First-principles data

Formula	Symmetry	System	Theory	Remark	Result
lead monoxide	P6<sub>3</sub>mc	ultrathin sheet, 1 layer	vdW-DF-cx	-	electron affinity χ 2.09 eV
Ba2CdZnO2S2	P3m1	(11-20) surface, 8.2 Å film	PBEsol+D3(BJ)	doubtful: it includes the strain energy of another functional's geometry	surface energy per unit area 0.87 J/m^2
filled β-Mn-type Pd<sub>2</sub>Mo<sub>3</sub>N	-	O replacing N, 1 in 4	r2SCAN+D3(BJ)	-	energy of substitution -0.90 eV
SnCdSb<sub>2</sub>	-	(110)-oriented film, about 14 Å thick, with P for the outermost Sb	HSEsol	-	calculated smallest valence-to-conduction band gap at the same k-point 0.946 eV
MoTi<sub>2</sub>C<sub>2</sub>Si	P-6m2	N replacing C (next to 3 Mo and 3 Ti), 1 in 16	r2SCAN meta-GGA	-	length of lattice vector a 3.071 angstrom; c-axis lattice parameter 17.43 angstrom; average distance from the dopant site to its 6 nearest neighbors 2.165 angstrom; ΔV/V (per-atom volumes) -0.174 %
In<sub>3</sub>Pt<sub>2</sub>Ca<sub>3</sub>	P-62m	-	GGA-PBEsol	-	electronic DOS in a window of about ±0.2 eV centered on the Fermi energy 0.557 states/eV per atom; modulus of rigidity (Hill average) 23.24 GPa; Hill Young's modulus E<sub>H</sub> 61.00 GPa; elastic modulus C<sub>11</sub> 95.51 GPa; elastic modulus C<sub>12</sub> 52.62 GPa; elastic modulus C<sub>13</sub> 43.45 GPa
Au2Ag3	R-3m	-	HSE06 hybrid DFT	-	electronic DOS in a window of about ±0.2 eV centered on the Fermi energy 0.229 states/eV per atom
indium(III) arsenate	I4<sub>1</sub>/amd	(100) surface, 10.3 Å film	HSEsol	-	calculated band gap 3.55 eV